Calculated properties

CsRbLi2Br2Cl2 in Amm2 by PBEsol (remark: doubtful) → hole mass (harmonic mean over directions) 2.391 m_e
PbZn3Se2STe in Cm by PBEsol (remark: doubtful) → hole mass (harmonic mean over directions) 0.648 m_e
CaSiAs₂ in I4̄2d by LDA → hole mass (harmonic mean over directions) 0.261 m_e
Mg₃HgZn₂Te₆ in P3m1 by PBEsol → hole mass (harmonic mean over directions) 0.227 m_e, shear modulus (Hill average) 14.01 GPa, Young's modulus (Hill average) 37.69 GPa, elastic constant C11 59.66 GPa, elastic constant C12 31.53 GPa
RbCN in Pmmn by r2SCAN → hole mass (harmonic mean over directions) 3.647 m_e
Mg₂Zn₂HfSnO₈ in C2/m by PBEsol (remark: doubtful) → hole mass (harmonic mean over directions) 1.060 m_e
RbCuZnSe2 in Cmme by HLE17 (remark: doubtful) → hole mass (harmonic mean over directions) 1.329 m_e
HgAs₂ in Pna2₁ by SOGGA (remark: doubtful) → hole mass (harmonic mean over directions) 0.380 m_e
CsKNb₂O₆ in R3m by PBEsol (remark: doubtful) → hole mass (harmonic mean over directions) 1.837 m_e
BaMgAsH in P3m1 by r2SCAN → hole mass (harmonic mean over directions) 0.607 m_e
Na2RbRhCl6 in R3 by r2SCAN+D3(BJ) (remark: doubtful) → hole mass (harmonic mean over directions) 4.151 m_e
BeCdZn₂Se₄ in R3m by PBEsol → hole mass (harmonic mean over directions) 0.315 m_e, shear modulus (Hill average) 25.85 GPa, Young's modulus (Hill average) 68.18 GPa, elastic constant C11 97.53 GPa, elastic constant C12 42.22 GPa